rhombohedral ordered PbSe$_{0.25}$Te$_{0.75}$ (R-3m)
functional: vdW-DF-cx
calculated electronic band gap: 0.73 eV

MgCu2SiTe4 (I-42m)
functional: PBEsol
K$_{0}$: 54 GPa

tetragonal ordered AlP$_{0.2}$As$_{0.8}$ (I-4m2)
functional: GFN1-xTB (tight binding)
K$_{0}$: 68 GPa

monoclinic Sn$_{3}$Pb$_{3}$SeS$_{5}$ (Cm), +1.5% equibiaxial strain in (100)
functional: r2SCAN
remark: without LO-TO splitting
ω$_{max}$(Γ): 238 cm-1

ErScO2 (R-3m)
functional: SevenNet-l3i5 (machine-learned potential)
elastic stiffness coefficient c$_{44}$: 35.65 GPa
polycrystalline Poisson's ratio ν (Hill average): 0.301
polycrystalline longitudinal sound velocity: 4.911 km s⁻¹
polycrystalline shear wave velocity: 2.622 km s⁻¹
elastic-constant Debye temperature T$_{D}$: 341.1 K

monoclinic TaNb$_{2}$HfC$_{4}$ (P2/m)
functional: r2SCAN
electron-phonon interaction constant lambda: 0.814
conduction-electron mean free path at room temperature: 3.714 nm

orthorhombic NiNb$_{2}$Si$_{2}$ (Immm)
functional: optPBE-vdW
density of states within about 0.2 eV of the Fermi energy: 0.308 states/eV per atom

tetragonal MnCs$_{2}$F$_{2}$Cl$_{4}$ (I4/mmm)
functional: WC
formation energy per atom: -1.90 eV/atom

KP3 (I4/mcm)
functional: LDA
atomic volume: 26.8 Å³ per atom

tetragonal Ag$_{2}$SrS$_{2}$ (I4/mmm)
functional: MS1
atomic volume: 21.5 Å³ per atom

B1 NbC
functional: PBEsol
cell parameter a: 4.450 angstrom
density: 7.909 g/cc
avg. NN distance r$_{NN}$: 2.225 angstrom
smallest first-neighbour distance of niobium: 2.225 angstrom
distance from niobium to the furthest atom in its first coordination sphere: 2.225 angstrom
experimental value: a = 4.461 Å (γ, fcc (rock-salt)), density = 7.6 g/cm³ (given as specific gravity)

YCoIrGe2 (I-4m2)
functional: HISS
calculated electronic band gap: 0.00 eV

trigonal Hf$_{2}$S (P-3m1)
functional: PBEsol
elastic stiffness coefficient c$_{13}$: 116.0 GPa
elastic stiffness coefficient c$_{33}$: 232.4 GPa
elastic stiffness coefficient c$_{44}$: 100.5 GPa
polycrystalline Poisson's ratio ν (Hill average): 0.310
polycrystalline longitudinal sound velocity: 4.498 km s⁻¹
polycrystalline shear wave velocity: 2.360 km s⁻¹

ScInTeS5 (P1)
functional: HSE06
elastic-constant Debye temperature T$_{D}$: 187.2 K

cubic RuNb$_{3}$ (Fm-3m), under 15 GPa pressure
functional: HSE06
atomic volume: 15.4 Å³ per atom

SrCa2As2 (P-3m1)
functional: LDA
calculated electronic band gap: 1.48 eV